First-principles data

DFT-HSE06 predicts that an O vacancy in the interfacial region of orthorhombic Hf0.5Zr0.5O2(100) on amorphous Al2O3 (1.3 Å into the amorphous Al2O3 from interface 1, at a site bonded to 3 Al) (remark: one site in one model; includes a wider rearrangement of the stack; not converged with the cell's size; a lower structure may be missing; this method missed its lab check) has an E(+2/0) − Ev, orthorhombic Hf0.5Zr0.5O2 of 3.87 eV, a (+2/0) transition level below the conduction band minimum of orthorhombic Hf0.5Zr0.5O2 of 1.70 eV, a +2/0 trap level above the valence band edge of amorphous Al2O3 of 3.49 eV and a CTL (+2/0) depth below the a-Al2O3 CBM of 1.95 eV.